Relaxed structures from a DFT study of Sn on Si's site at the C core of the 90° Shockley partial in SiC (F-43m)

They can include metastable forms and reference structures, such as a clean host or a free molecule. Learned potentials proposed many of the starting structures, and made any amorphous part.

The defect in the perfect supercell (C288Si287Sn), relaxed in r2SCAN:
576
Lattice="16.0065 -15.0911 0 16.0065 15.0911 0 0 0 12.3218" pbc="T T T"
C 16.007 -13.204 0
Si 17.784 -12.577 0
C 12.449 -10.685 0
C 17.782 -10.691 0
Si 14.227 -10.059 0
Si 19.559 -10.065 0
C 8.892 -8.171 0
C 14.226 -8.173 0
C 19.553 -8.179 0.002
Si 21.329 -7.552 0.003
Si 10.67 -7.544 0
Si 16.003 -7.546 0
C 10.67 -5.658 0
C 16.001 -5.66 0.001
C 21.305 -5.663 0.015
Si 7.115 -5.029 0
Si 12.448 -5.03 0
Si 17.778 -5.031 0.002
Si 23.072 -5.037 0.016
C 7.115 -3.143 0
C 12.449 -3.145 0
C 17.783 -3.145 0
C 23.119 -3.143 0
C 28.457 -3.144 -0.001
Si 3.559 -2.515 0
Si 8.893 -2.515 0
Si 14.228 -2.517 0
Si 19.561 -2.515 0.001
Si 24.888 -2.467 0.016
C 3.558 -0.629 0
C 8.893 -0.63 0
C 14.229 -0.631 0
C 19.563 -0.629 0
C 24.89 -0.592 0.015
C 30.237 -0.627 0
Si 0.002 0.001 0.001
Si 5.336 -0.001 0
Si 10.672 -0.002 0
Si 16.007 -0.001 0
Si 21.341 0.002 0.001
Si 26.678 0.015 0.003
C 5.335 1.884 0
C 10.672 1.884 0
C 16.008 1.885 0
C 21.342 1.889 0
C 26.677 1.898 0.002
Si 7.114 2.512 0.001
Si 12.452 2.51 0
Si 17.786 2.515 0
Si 23.119 2.523 0.002
Si 28.457 2.521 0
C 7.113 4.398 0
C 12.453 4.396 0.001
C 17.787 4.401 0
C 23.119 4.407 0.001
Si 8.893 5.026 0
Si 14.23 5.027 0
Si 19.564 5.031 0
Si 24.898 5.035 0
C 8.893 6.915 -0.001
C 14.232 6.914 0.001
C 19.566 6.917 0
Si 10.691 7.511 0.031
Si 16.01 7.545 0
Si 21.343 7.547 0
C 16.013 9.431 0.001
C 21.344 9.433 0
Si 12.489 10.053 0.031
Si 17.79 10.061 0
C 17.788 11.947 0
Si 14.232 12.577 0
C 10.768 9.363 0.162
Si 15.117 -12.576 1.54
C 15.115 -10.69 1.54
C 20.452 -10.69 1.54
Si 11.559 -10.058 1.541
Si 16.893 -10.062 1.541
C 11.559 -8.172 1.541
C 16.891 -8.176 1.541
C 22.229 -8.175 1.54
Si 8.003 -7.543 1.54
Si 13.337 -7.545 1.54
Si 18.667 -7.547 1.542
C 8.004 -5.658 1.54
C 13.336 -5.659 1.54
C 18.66 -5.66 1.546
C 24.009 -5.659 1.539
Si 9.782 -5.03 1.54
Si 15.114 -5.031 1.541
Si 20.433 -5.031 1.549
C 4.448 -3.143 1.54
C 9.782 -3.144 1.54
C 15.116 -3.145 1.54
C 20.448 -3.143 1.542
C 25.788 -3.143 1.539
Si 6.226 -2.515 1.54
Si 11.56 -2.516 1.54
Si 16.894 -2.516 1.54
Si 22.228 -2.513 1.542
Si 27.568 -2.514 1.541
C 0.891 -0.628 1.541
C 6.226 -0.629 1.54
C 11.561 -0.63 1.54
C 16.896 -0.63 1.54
C 22.229 -0.625 1.542
C 27.566 -0.626 1.54
Si 2.669 0 1.54
Si 8.004 -0.001 1.54
Si 13.34 -0.003 1.54
Si 18.674 0 1.54
Si 24.003 0.019 1.549
Si 29.346 0.001 1.54
C 2.668 1.886 1.54
C 8.004 1.884 1.541
C 13.341 1.882 1.54
C 18.674 1.886 1.54
C 24.005 1.9 1.546
C 29.345 1.888 1.54
Si 4.447 2.514 1.54
Si 9.783 2.511 1.541
Si 15.119 2.512 1.54
Si 20.452 2.517 1.54
Si 25.786 2.522 1.542
C 9.784 4.397 1.541
C 15.12 4.399 1.54
C 20.453 4.403 1.54
C 25.787 4.407 1.541
Si 6.224 5.029 1.54
Si 11.569 5.012 1.549
Si 16.898 5.029 1.54
Si 22.231 5.034 1.541
C 16.9 6.915 1.54
C 22.232 6.92 1.54
Si 8.003 7.544 1.541
Si 13.35 7.538 1.547
Si 18.677 7.546 1.54
C 18.679 9.432 1.54
Si 15.137 10.059 1.549
Si 20.456 10.062 1.54
C 15.122 11.947 1.541
Si 16.9 12.577 1.541
Si 25.798 -5.037 1.582
C 11.576 6.886 1.56
C 13.373 9.427 1.56
C 16.006 -13.205 3.08
Si 17.785 -12.576 3.08
C 12.448 -10.689 3.081
C 17.784 -10.69 3.08
Si 14.226 -10.061 3.081
Si 19.562 -10.061 3.08
C 8.891 -8.172 3.081
C 14.225 -8.175 3.081
C 19.561 -8.175 3.081
Si 10.67 -7.544 3.081
Si 16.003 -7.546 3.081
Si 21.34 -7.546 3.081
C 10.67 -5.658 3.08
C 16 -5.66 3.082
C 21.337 -5.659 3.081
Si 7.116 -5.029 3.08
Si 12.447 -5.031 3.08
Si 17.776 -5.031 3.083
Si 23.117 -5.03 3.081
C 7.115 -3.143 3.08
C 12.449 -3.145 3.08
C 17.782 -3.144 3.081
C 23.118 -3.143 3.081
C 28.458 -3.145 3.081
Si 3.56 -2.514 3.081
Si 8.893 -2.515 3.08
Si 14.227 -2.517 3.08
Si 19.56 -2.514 3.081
Si 24.897 -2.512 3.081
C 3.559 -0.628 3.081
C 8.893 -0.63 3.081
C 14.229 -0.632 3.08
C 19.561 -0.628 3.081
C 24.896 -0.624 3.081
C 30.235 -0.629 3.08
Si 0.001 0 3.081
Si 5.337 0 3.081
Si 10.672 -0.003 3.081
Si 16.007 -0.002 3.08
Si 21.339 0.002 3.081
Si 26.676 0.002 3.081
C 5.336 1.886 3.081
C 10.673 1.883 3.081
C 16.008 1.884 3.08
C 21.34 1.889 3.081
C 26.676 1.889 3.081
Si 7.115 2.514 3.081
Si 12.454 2.506 3.083
Si 17.786 2.515 3.08
Si 23.117 2.523 3.083
Si 28.455 2.516 3.081
C 7.115 4.401 3.08
C 12.457 4.387 3.085
C 17.787 4.401 3.08
C 23.118 4.408 3.082
Si 8.894 5.028 3.081
Si 14.233 5.024 3.082
Si 19.564 5.031 3.08
Si 24.897 5.034 3.081
C 8.895 6.915 3.081
C 14.238 6.91 3.084
C 19.566 6.917 3.08
Si 10.677 7.538 3.087
Si 16.015 7.543 3.082
Si 21.343 7.548 3.08
C 10.678 9.427 3.105
C 16.023 9.43 3.085
C 21.345 9.434 3.08
Si 12.459 10.058 3.087
Si 17.796 10.061 3.083
C 17.789 11.947 3.081
Si 14.231 12.575 3.081
Si 15.117 -12.576 4.621
C 15.116 -10.69 4.621
C 20.453 -10.69 4.621
Si 11.559 -10.06 4.621
Si 16.894 -10.061 4.621
C 11.558 -8.174 4.621
C 16.893 -8.175 4.621
C 22.231 -8.174 4.621
Si 8.003 -7.543 4.621
Si 13.336 -7.546 4.621
Si 18.672 -7.546 4.621
C 8.004 -5.657 4.621
C 13.335 -5.66 4.621
C 18.67 -5.659 4.621
C 24.008 -5.659 4.621
Si 9.781 -5.03 4.621
Si 15.112 -5.031 4.621
Si 20.449 -5.03 4.621
Si 25.791 -5.032 4.621
C 4.449 -3.143 4.621
C 9.782 -3.144 4.621
C 15.115 -3.145 4.621
C 20.45 -3.143 4.621
C 25.787 -3.143 4.621
Si 6.227 -2.514 4.621
Si 11.56 -2.517 4.621
Si 16.893 -2.515 4.621
Si 22.229 -2.513 4.621
Si 27.567 -2.515 4.621
C 0.891 -0.629 4.621
C 6.226 -0.628 4.621
C 11.561 -0.631 4.621
C 16.895 -0.629 4.621
C 22.229 -0.627 4.621
C 27.566 -0.628 4.621
Si 2.669 0 4.621
Si 8.005 0 4.621
Si 13.341 -0.006 4.621
Si 18.672 0.001 4.621
Si 24.007 0.003 4.621
Si 29.345 0 4.621
C 2.668 1.887 4.621
C 8.005 1.886 4.621
C 13.343 1.877 4.621
C 18.674 1.887 4.621
C 24.007 1.891 4.621
C 29.345 1.887 4.621
Si 4.447 2.515 4.621
Si 9.784 2.513 4.621
Si 15.12 2.51 4.621
Si 20.451 2.517 4.621
Si 25.786 2.518 4.621
C 9.784 4.399 4.621
C 15.123 4.396 4.621
C 20.453 4.403 4.621
C 25.787 4.404 4.621
Si 6.225 5.03 4.621
Si 11.566 5.021 4.621
Si 16.9 5.028 4.621
Si 22.23 5.036 4.621
C 11.569 6.907 4.621
C 16.903 6.914 4.621
C 22.231 6.921 4.621
Si 8.004 7.545 4.621
Si 13.347 7.54 4.621
Si 18.68 7.546 4.621
C 13.351 9.428 4.621
C 18.684 9.432 4.621
Si 15.128 10.059 4.621
Si 20.459 10.062 4.621
C 15.121 11.946 4.621
Si 16.899 12.576 4.621
C 10.678 9.427 6.136
C 16.006 -13.205 6.161
Si 17.785 -12.576 6.161
C 12.448 -10.689 6.161
C 17.784 -10.69 6.161
Si 14.226 -10.061 6.161
Si 19.563 -10.061 6.161
C 8.892 -8.172 6.161
C 14.225 -8.175 6.16
C 19.561 -8.175 6.161
Si 10.67 -7.544 6.161
Si 16.003 -7.546 6.16
Si 21.34 -7.546 6.161
C 10.67 -5.659 6.161
C 16 -5.66 6.159
C 21.337 -5.659 6.16
Si 7.116 -5.029 6.161
Si 12.447 -5.031 6.161
Si 17.776 -5.031 6.158
Si 23.117 -5.03 6.16
C 7.115 -3.143 6.161
C 12.449 -3.145 6.161
C 17.782 -3.144 6.16
C 23.118 -3.143 6.16
C 28.458 -3.145 6.16
Si 3.56 -2.514 6.161
Si 8.893 -2.515 6.161
Si 14.227 -2.517 6.161
Si 19.56 -2.514 6.16
Si 24.897 -2.512 6.16
C 3.559 -0.628 6.161
C 8.893 -0.63 6.161
C 14.229 -0.632 6.162
C 19.561 -0.628 6.16
C 24.897 -0.624 6.16
C 30.235 -0.629 6.161
Si 0.001 0 6.161
Si 5.337 0 6.161
Si 10.672 -0.003 6.161
Si 16.007 -0.002 6.161
Si 21.339 0.002 6.16
Si 26.676 0.002 6.161
C 5.336 1.886 6.161
C 10.673 1.883 6.16
C 16.008 1.884 6.162
C 21.34 1.889 6.16
C 26.676 1.889 6.161
Si 7.115 2.514 6.161
Si 12.454 2.506 6.159
Si 17.786 2.515 6.161
Si 23.117 2.523 6.158
Si 28.455 2.516 6.161
C 7.115 4.401 6.161
C 12.457 4.387 6.156
C 17.787 4.401 6.162
C 23.118 4.408 6.159
Si 8.894 5.028 6.161
Si 14.233 5.024 6.159
Si 19.564 5.031 6.161
Si 24.897 5.034 6.16
C 8.895 6.915 6.16
C 14.238 6.91 6.157
C 19.566 6.917 6.162
Si 10.677 7.538 6.154
Si 16.015 7.543 6.159
Si 21.343 7.548 6.161
C 16.023 9.43 6.156
C 21.345 9.434 6.162
Si 12.459 10.058 6.154
Si 17.796 10.061 6.159
C 17.789 11.947 6.16
Si 14.231 12.575 6.161
Si 15.117 -12.576 7.701
C 15.115 -10.69 7.701
C 20.452 -10.691 7.701
Si 11.559 -10.058 7.701
Si 16.893 -10.062 7.701
C 11.559 -8.172 7.701
C 16.891 -8.176 7.7
C 22.229 -8.175 7.701
Si 8.003 -7.543 7.701
Si 13.337 -7.545 7.701
Si 18.667 -7.547 7.699
C 8.004 -5.658 7.701
C 13.336 -5.659 7.701
C 18.66 -5.66 7.696
C 24.009 -5.659 7.702
Si 9.782 -5.03 7.701
Si 15.114 -5.031 7.701
Si 20.433 -5.031 7.693
Si 25.798 -5.037 7.659
C 4.448 -3.143 7.701
C 9.782 -3.144 7.701
C 15.116 -3.145 7.701
C 20.448 -3.143 7.699
C 25.788 -3.143 7.702
Si 6.226 -2.515 7.701
Si 11.56 -2.516 7.701
Si 16.894 -2.516 7.701
Si 22.228 -2.513 7.699
Si 27.568 -2.514 7.701
C 0.891 -0.628 7.701
C 6.226 -0.629 7.701
C 11.561 -0.63 7.701
C 16.896 -0.63 7.702
C 22.229 -0.625 7.699
C 27.566 -0.626 7.701
Si 2.669 0 7.701
Si 8.004 -0.001 7.701
Si 13.34 -0.003 7.702
Si 18.674 0 7.701
Si 24.003 0.019 7.693
Si 29.346 0.001 7.701
C 2.668 1.886 7.701
C 8.004 1.884 7.701
C 13.341 1.882 7.702
C 18.674 1.886 7.701
C 24.005 1.9 7.696
C 29.345 1.888 7.701
Si 4.447 2.514 7.701
Si 9.783 2.511 7.701
Si 15.119 2.512 7.702
Si 20.452 2.517 7.701
Si 25.786 2.522 7.699
C 9.784 4.397 7.7
C 15.12 4.399 7.701
C 20.453 4.403 7.701
C 25.787 4.407 7.7
Si 6.224 5.029 7.701
Si 11.569 5.012 7.692
Si 16.898 5.029 7.702
Si 22.231 5.034 7.701
C 11.576 6.886 7.681
C 16.9 6.915 7.701
C 22.232 6.92 7.701
Si 8.003 7.544 7.701
Si 13.35 7.538 7.694
Si 18.677 7.546 7.702
C 13.373 9.427 7.681
C 18.679 9.432 7.702
Si 15.137 10.059 7.692
Si 20.456 10.062 7.702
C 15.122 11.947 7.7
Si 16.9 12.577 7.701
C 10.768 9.363 9.079
C 16.007 -13.204 9.241
Si 17.784 -12.577 9.241
C 12.449 -10.685 9.241
C 17.782 -10.691 9.241
Si 14.227 -10.059 9.241
Si 19.559 -10.065 9.241
C 8.892 -8.171 9.241
C 14.226 -8.173 9.241
C 19.553 -8.179 9.24
Si 21.329 -7.552 9.239
Si 10.67 -7.544 9.241
Si 16.003 -7.546 9.241
C 10.67 -5.658 9.241
C 16.001 -5.66 9.241
C 21.305 -5.663 9.227
Si 7.115 -5.029 9.242
Si 12.448 -5.03 9.241
Si 17.778 -5.031 9.24
Si 23.072 -5.037 9.225
C 7.115 -3.143 9.241
C 12.449 -3.145 9.241
C 17.783 -3.145 9.241
C 23.119 -3.143 9.241
C 28.457 -3.144 9.242
Si 3.559 -2.515 9.241
Si 8.893 -2.515 9.241
Si 14.228 -2.517 9.242
Si 19.561 -2.515 9.241
Si 24.888 -2.467 9.225
C 3.558 -0.629 9.241
C 8.893 -0.63 9.241
C 14.229 -0.631 9.242
C 19.563 -0.629 9.241
C 24.89 -0.592 9.227
C 30.237 -0.626 9.241
Si 0.002 0.001 9.241
Si 5.336 -0.001 9.241
Si 10.672 -0.002 9.241
Si 16.007 -0.001 9.242
Si 21.341 0.002 9.241
Si 26.678 0.015 9.239
C 5.335 1.884 9.241
C 10.672 1.884 9.241
C 16.008 1.885 9.242
C 21.342 1.889 9.241
C 26.677 1.898 9.24
Si 7.114 2.512 9.241
Si 12.452 2.511 9.242
Si 17.786 2.515 9.242
Si 23.119 2.523 9.24
Si 28.457 2.521 9.241
C 7.113 4.398 9.241
C 12.452 4.396 9.241
C 17.787 4.401 9.242
C 23.119 4.407 9.241
Si 8.893 5.026 9.241
Si 14.23 5.027 9.241
Si 19.564 5.031 9.242
Si 24.898 5.035 9.241
C 8.893 6.915 9.242
C 14.232 6.914 9.241
C 19.565 6.917 9.242
Si 10.691 7.511 9.211
Si 16.01 7.545 9.241
Si 21.343 7.547 9.242
C 16.013 9.431 9.241
C 21.344 9.433 9.242
Si 12.489 10.053 9.211
Si 17.79 10.061 9.242
C 17.788 11.947 9.241
Si 14.232 12.577 9.241
Si 15.12 -12.57 10.782
C 15.117 -10.686 10.782
C 20.443 -10.7 10.782
Si 11.56 -10.057 10.782
Si 16.894 -10.06 10.782
C 11.559 -8.172 10.782
C 16.891 -8.175 10.782
C 22.204 -8.203 10.782
Si 8.003 -7.543 10.782
Si 13.337 -7.545 10.782
Si 18.668 -7.547 10.782
C 8.004 -5.658 10.782
C 13.337 -5.659 10.782
C 18.663 -5.661 10.782
C 23.817 -5.727 10.782
Si 9.782 -5.03 10.782
Si 15.114 -5.031 10.782
Si 20.437 -5.032 10.782
Sn 25.787 -5.029 10.782
C 4.448 -3.144 10.782
C 9.782 -3.144 10.782
C 15.116 -3.145 10.782
C 20.45 -3.144 10.782
C 25.788 -2.939 10.781
Si 6.226 -2.515 10.782
Si 11.56 -2.516 10.782
Si 16.895 -2.516 10.782
Si 22.229 -2.513 10.781
Si 27.586 -2.468 10.782
C 0.89 -0.63 10.782
C 6.226 -0.629 10.782
C 11.561 -0.63 10.782
C 16.896 -0.63 10.782
C 22.231 -0.626 10.782
C 27.584 -0.593 10.782
Si 2.668 -0.002 10.782
Si 8.004 -0.001 10.782
Si 13.34 -0.003 10.782
Si 18.674 0 10.782
Si 24.006 0.015 10.781
Si 29.356 0.017 10.782
C 2.665 1.883 10.782
C 8.004 1.885 10.782
C 13.341 1.882 10.782
C 18.675 1.886 10.782
C 24.007 1.898 10.782
C 29.351 1.899 10.782
Si 4.443 2.509 10.782
Si 9.783 2.512 10.782
Si 15.119 2.513 10.782
Si 20.453 2.517 10.782
Si 25.788 2.523 10.782
C 9.783 4.398 10.782
C 15.119 4.399 10.782
C 20.453 4.403 10.782
C 25.787 4.407 10.782
Si 6.212 5.014 10.782
Si 11.563 5.025 10.782
Si 16.897 5.029 10.782
Si 22.231 5.034 10.782
C 11.562 6.914 10.782
C 16.898 6.916 10.782
C 22.232 6.919 10.782
Si 7.965 7.511 10.782
Si 13.342 7.543 10.782
Si 18.677 7.546 10.782
C 13.342 9.431 10.782
C 18.678 9.432 10.782
Si 15.123 10.06 10.782
Si 20.456 10.062 10.782
C 15.12 11.947 10.782
Si 16.898 12.576 10.782
